DFT results

DFT (r2SCAN) gives monoclinic intermetallic La7Rh4Ir [Cm, monoclinic] a La 5d partial density of states at the Fermi level per eV per La atom of 0.65, a La 4f partial density of states at the Fermi level per eV per La atom of 0.059, a Rh 4d partial density of states at the Fermi level per eV per Rh atom of 0.14 and an Ir 5d partial density of states at the Fermi level per eV per Ir atom of 0.097.
r2SCAN+rVV10 predicts that orthorhombic intermetallic Sr6RhIr [Amm2, orthorhombic] has a plasma energy of 2.57 eV, a Fermi-surface rms average of v_F of 3.81 ×10⁵ m/s, a ρ·λ of 29.8 ×10⁻¹⁶ Ω m², a plasma frequency along the direction where it is lowest of 2.05 eV, a maximum plasma frequency of 3.08 eV and a resistivity × MFP along the best axis of 20.7 ×10⁻¹⁶ Ω m².
DFT (r2SCAN) predicts that cubic magnesium tin silicide (Mg8Sn3Si) [Pm-3m, cubic] has a r2SCAN E_g w/o SOC of 0.31 eV.
DFT (r2SCAN) gives Ni3CuC [Pm-3m] a net magnetization of 0.2 μB per atom.